| crystal | symmetry | case | theory | lowest optical-branch frequency at the BZ center (negative for an imaginary mode) [cm-1] |
|---|---|---|---|---|
| PtZr2SiGe | I4/m | - | PBEsol | 66.76 |
| Al3CoHf2 | Cmmm | - | MACE-MPA-0 (machine-learned potential) | 76.82 |
| Ba3Pd2Ag2 | Immm | - | PET-OMat-S (machine-learned potential) | 36.54 |
| Ag4PtSr | P-6m2 | - | SevenNet-l3i5 (machine-learned potential) | 25.54 |
| TaMoCr2C2 | Pm | - | HSE06 | 127.6 |
| PtLi5 | C2/m | - | SevenNet-0 (machine-learned potential) | 106.1 |
| InLi2Gd2 | P4/mbm | - | r2SCAN | 49.24 |
| C2H6Hg2O6S2 | C2/c | at 1.5 GPa | MACE-MPA-0+D3(BJ) (machine-learned potential) | 29.63 |